DFT results

formula & symmetry & system & method & isomer shift (IS) at the Sb site relative to InSb [mm/s] & electric quadrupole interaction parameter eQV_zz for antimony [mm/s] & zz component of the Sb electric-field-gradient tensor in its principal axis system [×10²¹ V/m²] & η of the EFG at Sb \\
\hline
Zr5Sb3P & P63/mcm, no. 193 & Mössbauer signal from 121Sb nuclei & r²SCAN & 1.77 & -5.90 & 13.5 & 0.43 \\
LiCuSbO4 & Imma, no. 74 & Mössbauer signal from 121Sb nuclei & r²SCAN & 7.38 & -4.32 & 9.85 & 0.52 \\
Hf2Ru5B2Sb & P4/mbm, no. 127 & Mössbauer signal from 121Sb nuclei & r²SCAN & 3.74 & -6.48 & 14.8 & 0.00 \\
BaHfSb2 & R-3m, no. 166 & Mössbauer signal from 121Sb nuclei & r²SCAN+rVV10 & 1.11 & 1.19 & -2.72 & 0.00 \\
SnSbO2Br & Cmcm, no. 63 & Mössbauer signal from 121Sb nuclei & r²SCAN & -5.76 & 10.58 & -24.1 & 0.14 \\
Sn3SbTe2 & Immm, no. 71 & Mössbauer signal from 121Sb nuclei & r²SCAN+rVV10 & -0.72 & -3.42 & 7.80 & 0.09 \\
TiCuSb & I4/mmm, no. 139 & Mössbauer signal from 121Sb nuclei & r²SCAN & 1.96 & -2.64 & 6.03 & 0.00 \\
SbTe3 & Pmmm & 121Sb Mössbauer spectrum & r²SCAN+rVV10 & -3.77 & 5.19 & -11.8 & 0.23 \\